Simulation summary

With r2SCAN meta-GGA, we obtain for interstitial N in wurtzite ZnO (P63mc) (charge 0, Cs symmetry, local vibrational mode: the 3rd highest of 3, in a phonon gap) (remark: its lab check passed, but had no case like this) a harmonic wavenumber of 334 cm-1, a harmonic wavenumber (¹⁵N in place of ¹⁴N at the defect's N) of 331 cm-1 and a harmonic wavenumber (¹⁸O in place of ¹⁶O at an O 1.37 Å from the defect's N) of 327 cm-1.

With r2SCAN meta-GGA, we obtain for a C–H defect pair (C(i)–H(i)) in 4H-SiC (4H polytype, charge +1, Cs symmetry, local vibrational mode: the 4th highest of 6, a bend or wag of H across its bond to C) a harmonic wavenumber of 1179 cm-1 and a harmonic wavenumber (¹³C in place of ¹²C at the defect's C) of 1178 cm-1.

With r2SCAN meta-GGA, we obtain for a H–O defect pair (H(i)–O(i)) in monoclinic ZrO2 (charge -1, C1 symmetry, local vibrational mode: the 2nd highest of 3, a bend or wag of H across its bond to O) a harmonic wavenumber of 998 cm-1 and a harmonic wavenumber (¹⁸O in place of ¹⁶O at the defect's O) of 996 cm-1.

Calculations on the band of the umbrella of CH3 bonded to O (2 modes per cell) at the reacting site after the step O-H* + SiPh(OMe)3 → O-SiPh(OMe)2* + MeOH on amorphous SiO2 with 4.1 OH per nm² (1.5 nm² cell) with DFT (PBEsol) (remark: such values missed their lab check in r2SCAN+rVV10; one small patch, and a learned potential made the glass; the product may have lower forms) yield a harmonic wavenumber (intensity-weighted mean) of 1411 cm-1.

With DFT (PBEsol), we obtain for the band of the antisymmetric deformation of GeH3 bonded to Si (2 modes per cell) at the reacting site after the step GeH4(g) → GeH3* + H* (at the two atoms of one dimer (bare Si and bare Si)) on clean Si0.75Ge0.25(001)-2×1 (2.4 nm² cell) (remark: the product may have lower forms) a harmonic wavenumber (intensity-weighted mean) of 841 cm-1.

With RPBE at r2SCAN's lattice, we obtain for a Si–Cu defect pair (Si(Hf)–Cu(i)) in baddeleyite-type HfO2 (charge +3, C1 symmetry, local vibrational mode: the only one, mainly a stretch of O-Si) (remark: its lab check passed, but had no case like this; may lie within the host's longitudinal optical band) a harmonic wavenumber of 831 cm-1.

Calculations on the band of the rock of CH3 bonded to N (the highest in wavenumber of 3 such; one mode per cell) at the reacting site before the step NMe2* + H* → HNMe2 (earlier: HNMe2 dissociates at a bond to H) on bare Ru(0001) surface (1.0 nm² supercell) with r2SCAN+rVV10 (remark: such values missed their lab check in r2SCAN+rVV10) yield a harmonic wavenumber of 1208 cm-1 and a harmonic wavenumber with D in place of H of 1057 cm-1.

Calculations on the band of the umbrella of CH3 bonded to C (mixed with the wag of CH2 bonded to C and N; 6 modes per cell) at the reacting site after the step Hf(NEtMe)4 → Hf(NEtMe)3* + NEtMe* on bare β-Si3N4(0001) (1.5 nm² cell) with rev-vdW-DF2 (remark: such values missed their lab check in r2SCAN+rVV10; the product may have lower forms) yield a harmonic wavenumber (intensity-weighted mean) of 1340 cm-1.

With DFT (PBEsol), we obtain for the band of the bend of SiH bonded to three Si (6 modes per cell) at the reacting site after the step SiHCl3(g) → SiHCl2* + Cl* (at two bonded surface atoms (bare Si and bare Si)) on otherwise H-covered Si(110) (1.3 nm² cell) (remark: the product may have lower forms) a harmonic wavenumber (intensity-weighted mean) of 590 cm-1.

Calculations on gaseous Ga(NCO)⁺ (doublet, cation of: (isocyanato)gallium) with ωB97X-D3(BJ) yield a harmonic wavenumber (mode 1 of 6 in ascending order) of 135 cm-1, a harmonic wavenumber (mode 2 of 6 in ascending order) of 482 cm-1, a harmonic wavenumber (mode 3 of 6 in ascending order) of 616 cm-1, a harmonic wavenumber (mode 4 of 6 in ascending order) of 653 cm-1, a harmonic wavenumber (mode 5 of 6 in ascending order) of 1385 cm-1 and a harmonic wavenumber (mode 6 of 6 in ascending order) of 2320 cm-1.

Calculations on the band of the bend of OH bonded to two Ga (mixed with the bend of OH bonded to Ga; the 4th highest in wavenumber of 6 such; 2 modes per cell) on hydroxylated β-Ga2O3(010) surface with 5.8 terminal and 5.8 bridging OH groups per nm² (1.4 nm² supercell) with DFT (PBEsol) (remark: such values missed their lab check in r2SCAN+rVV10) yield a harmonic wavenumber (intensity-weighted mean) of 1163 cm-1.

With r2SCAN+rVV10, we obtain for a gain peak (mostly the symmetric C-H stretch of CH3 bonded to Si) in the infrared difference spectrum (after less before, reacting groups only, field normal to the surface, 20 cm-1 line width) of the step N-H* + SiMe3(NMe2) → N-SiMe3* + HNMe2 on AlN(10-10) with NH2 and H coadsorbed one per site on all first-layer Al and N atoms respectively (0.9 nm² supercell) (remark: the product may have lower forms) a harmonic wavenumber of 2996 cm-1.

Calculations on gaseous PbS2⁻ (doublet, anion of: lead disulfide) with ωB97X-D3(BJ) yield a harmonic wavenumber (mode 1 of 3 in ascending order) of 102 cm-1, a harmonic wavenumber (mode 2 of 3 in ascending order) of 346 cm-1 and a harmonic wavenumber (mode 3 of 3 in ascending order) of 363 cm-1.

Calculations on an As–C defect pair (AsGa–CAs) in zinc-blende GaAs (F-43m) (charge -1, C3v symmetry, local vibrational mode: the highest of 2, 2-fold degenerate) with r2SCAN meta-GGA (remark: the cell may be too small) yield a harmonic wavenumber of 543 cm-1, a harmonic wavenumber (64-site cell, one k-point) of 530 cm-1 and a harmonic wavenumber (¹³C in place of ¹²C at the defect's C) of 523 cm-1.

Calculations on gaseous Bi(SH) (name: (sulfanyl)bismuth) with ωB97X-D3(BJ) yield a harmonic wavenumber (mode 1 of 3 in ascending order) of 346 cm-1, a harmonic wavenumber (mode 2 of 3 in ascending order) of 650 cm-1 and a harmonic wavenumber (mode 3 of 3 in ascending order) of 2747 cm-1.

Calculations on Al on Ga's site next to interstitial N in wurtzite GaN (P63mc) (charge -1, C1 symmetry, local vibrational mode: the 2nd highest of 8) with HSE06 at r2SCAN's lattice yield a harmonic wavenumber of 818 cm-1.